Crystal & Case & Theory & Remark & Result \\
\hline
reaction MoHCp2* → MoH(Cp)* + (Cp)* on Si-terminated Mo5Si3(110) & - & optB88-vdW//rev-vdW-DF2 & the same calculation in rev-vdW-DF2 missed its lab check; the barrier may be far too high, as the path may not begin at the reactant's lowest pose & transition-state energy relative to the adsorbed reactant 0.44 eV \\
splitting of surface-bound AlF$_3$ into adsorbed AlF$_2$ and one fluorine adatom on the aluminum-terminated (110) face of Al$_3$Ta precovered with 8.6 carbon atoms per square nanometer & 1.4 nm² cell & r2SCAN+rVV10//rev-vdW-DF2 & the same calculation in rev-vdW-DF2 missed its lab check on clean surfaces' barriers; the surface itself rearranges; the layer rearranges into a lower form than its reference; the layer has a lower arrangement that the search missed; counts from the reactant's rearranged layer; the top may be too high, as its layer is in a higher form than the reactant's; may include a further rebuilding of the surface & transition-state energy relative to the adsorbed reactant 0.41 eV \\
the reaction Rh(acac)(cod)* → Rh(acac)* + cod* on Rh(211) precovered with 1.1 acac per nm² & 1.78 nm² cell, acac: acetylacetonate, cod: 1,5-cyclooctadiene & rev-vdW-DF2 & this method missed its lab check on clean surfaces' barriers; the barrier may be far too high, as the path may not begin at the reactant's lowest pose; close to its periodic image, so may depend on the cell's size; DFT didn't follow the whole path & transition-state energy relative to the adsorbed reactant 1.11 eV; energy of the activated complex relative to the reactant in the gas phase -2.37 eV \\
reaction Ir(hfac)(CO)2* → Ir(hfac)(CO)* + CO* on Ir(211) precovered with 7.7 NH per nm² & 1.82 nm² cell, hfac: hexafluoroacetylacetonate & rev-vdW-DF2 & this method missed its lab check on clean surfaces' barriers; an adsorbed state may be short-lived; it may split as it lands; the top lies below the separated reactants or products & transition-state energy relative to the adsorbed reactant -0.04 eV \\
the reaction iPr-amd* → CH3CH(CH3)NC(CH2)NCH(CH3)CH3* + H* on Co/Si-terminated CoSi2(110) & iPr-amd: N,N'-diisopropylacetamidinate & optB88-vdW//rev-vdW-DF2 & the same calculation in rev-vdW-DF2 missed its lab check & transition-state energy relative to the adsorbed reactant 1.18 eV \\
splitting of surface-bound Si$_3$H$_8$ into adsorbed SiH$_3$SiHSiH$_3$ and one hydrogen adatom on the silicon-terminated (110) face of Mo$_3$Si precovered with 8.9 chlorine atoms per square nanometer & 1.35 nm² cell & rev-vdW-DF2 & this method missed its lab check on clean surfaces' barriers; the saddle has no imaginary mode on a rigid slab; the layer rearranges into a higher form than its reference, and a lower one may exist; the barrier may be too low, as DFT didn't follow the whole path; the saddle is mainly another motion than the bond's breaking & transition-state energy relative to the adsorbed reactant 2.16 eV; energy of the activated complex relative to the reactant in the gas phase 1.78 eV \\
CH$_3$N(CH$_3$)CH$_2$CH$_2$NCH$_3$* → CH$_3$N(CH$_3$)CH$_2$CH$_2$NCH$_2$* + H* on the Al-terminated Ni$_2$Al$_3$(10$\bar{1}$1) surface & - & RPBE//rev-vdW-DF2 & the barrier may be too low, as DFT didn't follow the whole path & transition-state energy relative to the adsorbed reactant 1.06 eV \\
the reaction Si3H8* → SiH3SiH2* + SiH3* on Ru/Si-terminated CsCl-type RuSi(110) precovered with 3.1 PF3 per nm² & 0.97 nm² cell & r2SCAN+rVV10//rev-vdW-DF2 & the same calculation in rev-vdW-DF2 missed its lab check on clean surfaces' barriers; an adsorbate has partly split; it may split as it lands; the saddle has no imaginary mode on a rigid slab; the barrier may be too low, as DFT didn't follow the whole path & transition-state energy relative to the adsorbed reactant 1.10 eV \\